PBE+D3(BJ) gives FeNbSe4 (Cm) (-0.5% biaxial strain in the (100) plane) a maximum first-shell bond length around iron of 2.431 Å and an ε$_{⊥}$ (normal to the (100) plane) of 0.363 %.
GGA-PBE predicts that La2 S1 Se2 (P-6m2, no. 187) (-2.4% biaxial strain parallel to (10-10)) has a lowest zone-center optical phonon frequency (negative if imaginary) of -41.44 1/cm.